Computed values

| Compound | Space group | System | Theory | Result |
|---|---|---|---|---|
| hexagonal Ce-Pt-Zn compound CePt2Zn3 | P6/mmm, no. 191 | - | PBEsol+SOC | density of electronic states g(E) within roughly 0.4 eV on either side of the Fermi level 1.586 states/eV per atom; maximum local spin moment 0.232 Bohr magnetons; largest orbital moment magnitude on any atom 0.117 Bohr magnetons |
| orthorhombic TiCo6Si5 (titanium cobalt silicide) | Cmmm, no. 65 | pressure: 6 GPa | r2SCAN+rVV10 | density of electronic states g(E) within roughly 0.4 eV on either side of the Fermi level 0.377 states/eV per atom; spin polarization P close to the Fermi level 15.64 %; maximum local spin moment 1.091 Bohr magnetons |
| trigonal Ni6PtGe4 (nickel platinum germanide) | P3m1, no. 156 | - | DFT (r2SCAN) | density of electronic states g(E) within roughly 0.4 eV on either side of the Fermi level 0.559 states/eV per atom |
| orthorhombic Mn2CoSi3 (manganese cobalt silicide) | Cmmm, no. 65 | +1.5% [100] uniaxial strain | DFT-PBEsol | density of electronic states g(E) within roughly 0.4 eV on either side of the Fermi level 0.680 states/eV per atom; maximum local spin moment 1.610 Bohr magnetons; applied uniaxial stress (σ > 0 for tension) 3.825 GPa |
| monoclinic NiV2S4 (nickel vanadium sulfide) | C2/m, no. 12 | - | DFT-PBEsol | density of electronic states g(E) within roughly 0.4 eV on either side of the Fermi level 0.682 states/eV per atom; arithmetic mean of the Voigt and Reuss shear moduli 69.68 GPa; Young's modulus (Voigt–Reuss–Hill average) 175.2 GPa; Poisson's ratio (Voigt–Reuss–Hill average) 0.257; speed of sound (longitudinal, polycrystalline) 6.606 km s⁻¹; speed of sound (shear waves, polycrystal) 3.779 km s⁻¹ |
| cubic Ir-Cd compound Ir3Cd7 | Im-3m, no. 229 | (111) in-plane biaxial strain of -1% | DFT-PBEsol | density of electronic states g(E) within roughly 0.4 eV on either side of the Fermi level 0.501 states/eV per atom; strain energy 0.888 meV atom⁻¹; ⟨σ∥⟩ (tension positive) -0.766 GPa |
| monoclinic Cu-Au-Sn compound Cu5Au5Sn2 | P2, no. 3 | pressure: 2.5 GPa | hybrid DFT (HSE06) | density of electronic states g(E) within roughly 0.4 eV on either side of the Fermi level 0.230 states/eV per atom |
| trigonal VMo2TaSe8 (vanadium molybdenum tantalum selenide) | P3m1, no. 156 | -1.5% [11-20] uniaxial strain | DFT (LDA) | density of electronic states g(E) within roughly 0.4 eV on either side of the Fermi level 0.334 states/eV per atom; spin polarization P close to the Fermi level -7.32 %; maximum local spin moment 0.852 Bohr magnetons |